Formula, Symmetry, Method, Density of states at the Fermi energy [per eV per atom]
Nb4NiRh4, I4/mmm, r2SCAN, 0.99
LuNbOs2, P4/mmm, r2SCAN, 0.18